DFT results

Within hybrid DFT (HSE06), As on C's site next to As on C's site in C (space group Fd-3m) (remark: shallow levels aren't counted) is found to have an upper limit of the stable charge-state range of 2 e. Within hybrid DFT (HSE06), Mg on Al's site next to a vacancy of Al in rhombohedral LaAlO3 (space group R-3c) (remark: the host may rearrange around Mg_Al–v_Al(+2); a level of Mg_Al–v_Al may be missing; shallow levels aren't counted) is found to have an upper limit of the stable charge-state range of 2 e. Within hybrid DFT (HSE06), a Si–vacancy defect pair (Si_Al–v_O) in theta-aluminum(III) oxide (space group C2/m) (remark: Si_Al–v_O(+3) is lower with its parts further apart; shallow levels aren't counted) is found to have an upper limit of the stable charge-state range of 3 e. A vacancy–vacancy defect pair (v_Ge–v_Ge) in germanium (Ge) was studied in hybrid DFT (HSE06) (remark: shallow levels aren't counted), where its upper limit of the stable charge-state range equals 0 e. La on Zr's site next to La on Zr's site in ZrSiO4 (space group I41/amd) was studied in hybrid DFT (HSE06) (remark: the host may rearrange around La_Zr–La_Zr(+2); shallow levels aren't counted), where its upper limit of the stable charge-state range equals 2 e.